| Crystal | Symmetry | Case | Functional | Remark | Result |
|---|---|---|---|---|---|
| AgCuN | P63/mmc | relaxed from P63/mmc | PET-OMAD-S (machine-learned potential) | - | ΔE_f 0.75 eV atom⁻¹ |
| MgCdPb2O4 | Pm | - | r2SCAN | - | V/N 18.3 A^3/atom |
| zirconium(IV) sulfide (ZrS2) | - | 2D sheet, uniaxial strain ε_xx = +1.5%, x ∥ shortest lattice vector | WC | - | ΔE vs. the undeformed cell 1.691 meV atom⁻¹; uniaxial stress (tension positive) 1.095 N/m |
| cobalt(II) chromate (CoCrO4) | Cmcm | - | PBE | doubtful | DOS near E_F (about ±0.4 eV) 0.539 states/eV per atom |